Simulation summary

Crystal, Symmetry, System, Functional, Remark, Result
tetragonal TiNbSr₂O₆, "P4/mmm, #123", +2% strain applied along the [001] axis, GGA-PBEsol, -, density of states within about 0.2 eV of the Fermi energy 0.192 states/eV per atom; ΔE vs. the undeformed cell 4.771 meV per atom; uniaxial stress σ (positive in tension) 5.842 GPa
monoclinic ordered Ge₀.₂₅Si₀.₇₅, "Pm, #6", (001)-plane biaxial strain: -3%, MACE-MPA-0 (machine-learned potential), -, ΔE vs. the undeformed cell 23.07 meV per atom; average of the two in-plane principal stresses (tension taken as positive) -6.064 GPa
tetragonal Tl₂Pb₃O₅F₂, "I4/mmm, #139", -, GGA-PBEsol, -, cell volume per atom 16.7 A^3/atom
rhombohedral ordered Ge₀.₇Si₀.₃, "R3m, #160", (112̄0)-plane biaxial strain: +0.5%, GGA-PBE, -, cell volume per atom 22.8 A^3/atom
tetragonal TaO₂F (tantalum dioxyfluoride), "P4/mmm, #123", +0.75% strain applied along the [110] axis, GGA-PBEsol, -, cell volume per atom 15.2 A^3/atom
HfZr4N5, I4/m, -, revPBE, -, formation energy from the elements -1.82 eV per atom
simple cubic arsenic, -, -, GGA-PBEsol, -, density of states within about 0.2 eV of the Fermi energy 0.400 states/eV per atom; mean carrier speed at the Fermi energy 16.65 10⁵ m/s
monoclinic ordered Mg₀.₅Zn₀.₅SiN₂, "Pc, #7", (001)-plane biaxial strain: +1%, GGA-PBE, -, cell volume per atom 10.8 A^3/atom
MnNiF4, Cmmm, -, LDA+U, -, total magnetic moment per atom 0.50 Bohr magnetons per atom
rhombohedral ordered ZnSe₀.₅Te₀.₅, "R3m, #160", (0001)-plane biaxial strain: -2%, PET-MAD-S 1.6 (machine-learned potential), -, ΔE vs. the undeformed cell 7.182 meV per atom; average of the two in-plane principal stresses (tension taken as positive) -2.304 GPa
Mg3ZnO4, Pmm2, +1.5% biaxial strain in the (010) plane, GGA-PBE, -, theoretical lowest direct bandgap 2.877 eV
monoclinic Ni₂PdPtGe₄, "Pm, #6", -, TPSS, doubtful: it includes the strain energy of another functional's geometry, formation energy from the elements -0.37 eV per atom